DFT results

| Compound | Theory | Remark | 200 °C forward rate constant per site at unit coverages, log10(k/s⁻¹) | 300 °C forward rate constant per site at unit coverages, log10(k/s⁻¹) | 400 °C forward rate constant per site at unit coverages, log10(k/s⁻¹) | log10 of the reverse rate coefficient in s⁻¹ per surface site at 300 °C, for unit coverages of the reacting species |
|---|---|---|---|---|---|---|
| the reaction cyclo[CCH(O)CHCHCH]* + O* → cyclo[CCCH(O)CHCH]* + OH* on Ru(10-15) | harmonic transition-state theory on rev-vdW-DF2 | this method missed its lab check on barriers | -2.2 | 0.4 | 2.3 | 1.8 |